Computed values

## HgGa4As4Se [R3m]
HSE06, with r²SCAN's spin-orbit correction results
calculated band gap energy Eg of the photodiode material: 0.88 eV

## hexagonal YGaO3 [P6_3cm], wavelength: 213, thickness: 1000, diameter: 30, bias: 2, gap: HSE06, bands: semilocal, electron mobility: 100, hole mobility: 10, permittivity: 13.8
HSE06, with r²SCAN's spin-orbit correction results
remark: with an input set by hand
calculated band gap energy Eg of the photodiode material: 4.76 eV

## X2-Y2SiO5 [C2/c]
HSE06, with r²SCAN's spin-orbit correction results
calculated band gap energy Eg of the photodiode material: 6.51 eV

## Ce3GeO8 [I-42m]
HSE06, with r²SCAN's spin-orbit correction results
calculated band gap energy Eg of the photodiode material: 3.25 eV

## 3R-CuAlO2
HSE06, without spin-orbit coupling results
calculated band gap energy Eg of the photodiode material: 3.48 eV

## Sr3Ga2As4 [C2/c]
HSE06, with r²SCAN's spin-orbit correction results
calculated band gap energy Eg of the photodiode material: 1.33 eV

## ScGaO3 [C2/m], wavelength: 193, thickness: 2000, diameter: 50, bias: 3, gap: HSE06, bands: semilocal
HSE06, with r²SCAN's spin-orbit correction results
calculated band gap energy Eg of the photodiode material: 5.33 eV

## Bi2MgO5 [Pbca]
HSE06, with r²SCAN's spin-orbit correction results
calculated band gap energy Eg of the photodiode material: 1.67 eV

## TlSe-type TlInTe2
HSE06, with r²SCAN's spin-orbit correction results
calculated band gap energy Eg of the photodiode material: 0.85 eV

## Zr3SiO8 [I-42m]
HSE06, with r²SCAN's spin-orbit correction results
calculated band gap energy Eg of the photodiode material: 5.65 eV

## defect chalcopyrite CdIn2Te4 [I-4]
HSE06, with r²SCAN's spin-orbit correction results
calculated band gap energy Eg of the photodiode material: 1.40 eV

## Tb2S3 [Pnma], wavelength: 950, thickness: 2000, diameter: 20, bias: 3, gap: HSE06, bands: semilocal
HSE06, without spin-orbit coupling results
remark: 4f levels left out
calculated band gap energy Eg of the photodiode material: 1.15 eV

## Hg3MoO6 [P-1]
HSE06, with r²SCAN's spin-orbit correction results
calculated band gap energy Eg of the photodiode material: 2.43 eV

## ZrSi2O6 [C2/c]
HSE06, with r²SCAN's spin-orbit correction results
calculated band gap energy Eg of the photodiode material: 6.79 eV

## SnAsSe [Pnna]
HSE06, with r²SCAN's spin-orbit correction results
calculated band gap energy Eg of the photodiode material: 1.62 eV

## Ba3Si2B6O16 [P-1]
HSE06, with r²SCAN's spin-orbit correction results
calculated band gap energy Eg of the photodiode material: 7.37 eV

## Na2MgSiO4 [Pc]
HSE06, without spin-orbit coupling results
calculated band gap energy Eg of the photodiode material: 5.64 eV

## Sr3SbBr3 [Pm-3m]
HSE06, with r²SCAN's spin-orbit correction results
calculated band gap energy Eg of the photodiode material: 2.08 eV

## CaGeTe2 [Pm]
HSE06, with r²SCAN's spin-orbit correction results
calculated band gap energy Eg of the photodiode material: 1.15 eV

## Ag5Hg4P8Cl5 [C2/m]
HSE06, with r²SCAN's spin-orbit correction results
calculated band gap energy Eg of the photodiode material: 1.93 eV

## 24R-SiC [R3m]
HSE06, without spin-orbit coupling results
calculated band gap energy Eg of the photodiode material: 2.60 eV

## Li8CeO6 [R-3]
HSE06, with r²SCAN's spin-orbit correction results
calculated band gap energy Eg of the photodiode material: 4.64 eV

## Hg3BeS4 [I-42m]
HSE06, with r²SCAN's spin-orbit correction results
calculated band gap energy Eg of the photodiode material: 1.39 eV

## Ag2ZnSnS4 [I-42m]
HSE06, with r²SCAN's spin-orbit correction results
calculated band gap energy Eg of the photodiode material: 1.32 eV

## In2HfS3 [P21/m]
HSE06, with r²SCAN's spin-orbit correction results
calculated band gap energy Eg of the photodiode material: 0.40 eV

## Ag2ZnSiO4 [Pc], wavelength: 450, thickness: 600, diameter: 10, bias: 0.5, gap: HSE06, bands: semilocal
HSE06, with r²SCAN's spin-orbit correction results
calculated band gap energy Eg of the photodiode material: 2.17 eV

## NaBaTeF [P4/nmm], wavelength: 230, thickness: 2000, diameter: 50, bias: 3, gap: HSE06, bands: semilocal
HSE06, with r²SCAN's spin-orbit correction results
calculated band gap energy Eg of the photodiode material: 3.30 eV

## Ga6Se7 [P2_1/m]
HSE06, with r²SCAN's spin-orbit correction results
calculated band gap energy Eg of the photodiode material: 1.28 eV

## KAg3TeSe [P-1], wavelength: 780, thickness: 2000, diameter: 20, bias: 3, gap: HSE06, bands: semilocal
HSE06, with r²SCAN's spin-orbit correction results
calculated band gap energy Eg of the photodiode material: 0.75 eV

## CoScTe [F-43m]
HSE06, with r²SCAN's spin-orbit correction results
calculated band gap energy Eg of the photodiode material: 1.27 eV

## LaTeI [Pmmn]
HSE06, with r²SCAN's spin-orbit correction results
calculated band gap energy Eg of the photodiode material: 2.44 eV

## Mg3Si4O10(O2) [Cc]
HSE06, without spin-orbit coupling results
calculated band gap energy Eg of the photodiode material: 5.52 eV